DFT results

According to r²SCAN, YCaS2 [#166] has a lowest principal plasma energy of 3.89 eV, a solar absorptance αs (flat surface) of 46 %, a plasmonic figure of merit −ε′/ε″ at 633 nm of 1.15, a spectral reflectance at 633 nm of 57 %, a luminous transmittance in daylight (10 nm film) of 89 % and a reflectivity difference ΔR between polarisations at λ = 633 nm of 32 points. According to r²SCAN, TlSbSe2 [Fd-3m] has a formation energy of -0.4 eV per atom. At the phonons alone in PBEsol, with the spins held in order, at 300 K level, Fe2CoRh [Fm-3m] shows a ρph(300 K) of 3.92 μΩ-cm and an electron MFP for e-ph scattering ℓe-ph(300 K) of 53.9 nm. At the r²SCAN+rVV10 level, 3R-NbS2 [R3m] shows a formation energy of -1.2 eV per atom. When NbS2 (phase not stated) is measured, the formation enthalpy is -356 kJ/mol (298.15 K).